crystal; system; method; magnetic moment within the SiCl's atomic spheres (at 116.77 fs) [μB]; magnetic moment within the SiCl's atomic spheres (at 149.77 fs) [μB]
H-passivated Si(100)-2×1 (one H on every dimer atom) after H-to-Cl exchange at an areal density of 0.8 nm⁻²; recoil ejection of SiCl from the surface, 9.692 eV center-of-mass recoil of SiCl along the outward normal, with its Si atom 1.94 Å below the highest atom and 3 Si-Si bonds to the substrate, cell area 1.18 nm², T = 0 K, one trajectory; r2SCAN molecular dynamics; 0.18; 0.27